DFT results

crystal  space group  system  method  net spin magnetisation per cell [Bohr magnetons]  largest atomic spin magnetic moment [Bohr magnetons]
Sr2SnO4  P42/ncm  Fe substituting for Sn, 1 in 4  LDA  3.9  3.042